First-principles data

When Sr2PtZnN (space group P4/mmm) is calculated with HSE (remark: without LO-TO splitting), the maximum zone-center phonon frequency (no LO-TO splitting) is 749 cm^-1.
We ran PET-OMAD-S (machine-learned potential) on Ti3Au (space group P4/mmm) (-1% biaxial strain in the (001) plane) (remark: without LO-TO splitting) and found that its maximum zone-center phonon frequency (no LO-TO splitting) is 255 cm^-1.
When LiCa₂AgBr₆ (space group R3) (+4.5% uniaxial strain along [1-100]) is calculated with PBEsol+D3 (remark: without LO-TO splitting), the maximum zone-center phonon frequency (no LO-TO splitting) is 288 cm^-1.
We ran MACE-MPA-0 (machine-learned potential) on Ni₂MgSb (space group Fm-3m) (remark: without LO-TO splitting) and found that its maximum zone-center phonon frequency (no LO-TO splitting) is 257 cm^-1.